Formula  Space group  System  Method  Remark  Dissolution energy of Hf with elemental bulk Hf and Nb as reference states [eV]
NbC  Fm-3m  Hf replacing Nb (Hf_Nb)  optB86b-vdW on r²SCAN geometries  not checked against measurements  -0.87